Computed values

At the r2SCAN+rVV10 level, monoclinic Br2CuFRb (space group P2_1/m, no. 11) shows a magnetic moment of 0.00 μB/atom. According to DFT (r2SCAN), tetragonal Au12Cu3Mn (space group P4/mmm, no. 123) has a magnetic moment of 0.00 μB/atom. According to r2SCAN+U, monoclinic BMn3O5 (space group P2/m, no. 10) has a magnetic moment of 0.00 μB/atom. According to DFT (r2SCAN), monoclinic Ba2FeN2 (space group C2/m, no. 12) has a magnetic moment of 0.00 μB/atom. At the r2SCAN+rVV10 level, monoclinic O15P5V (space group Pc, no. 7) shows a magnetic moment of 0.10 μB/atom. According to r2SCAN+U, monoclinic Co2F7K2Na (space group C2, no. 5) has a magnetic moment of 0.00 μB/atom. At the DFT (r2SCAN) level, monoclinic Fe3MnNi6 (space group P2_1/m, no. 11) shows a magnetic moment of 1.65 μB/atom. At the DFT (r2SCAN) level, triclinic MgS8V4 (space group P-1, no. 2) shows a magnetic moment of 0.46 μB/atom. At the r2SCAN+U level, monoclinic F7Fe4O (space group Cm, no. 8) shows a magnetic moment of 0.58 μB/atom. According to DFT (r2SCAN), tetragonal FeRuSi2Y (space group I-4m2, no. 119) has a magnetic moment of 0.00 μB/atom. According to DFT (r2SCAN), pyrochlore Eu2O7Pb2 has a magnetic moment of 1.09 μB/atom. At the DFT (r2SCAN) level, tetragonal Cu5Pd2Rh (space group I4/mmm, no. 139) shows a magnetic moment of 0.05 μB/atom.